Simulation summary

* CoNiF4 (space group No. 65), +3.6% biaxial strain in the (001) plane: PBE total magnetic moment per atom 0.17 μB/atom